When the F-43m AlSb host with selenium incorporated at 1.56% of the antimony lattice positions (2.7×10²⁰ cm⁻³) (periodic array of neutral dopants, at the undoped r2SCAN+rVV10 lattice, no spin-orbit coupling) is calculated with LAK on r2SCAN geometries (remark: not checked against measurements; its carriers are neither clearly free nor bound), the conduction band energy at the L point with respect to the CBM in the pristine host is 0.216 eV and the Ec(Γ) − E_CBM in the undoped host is 0.706 eV.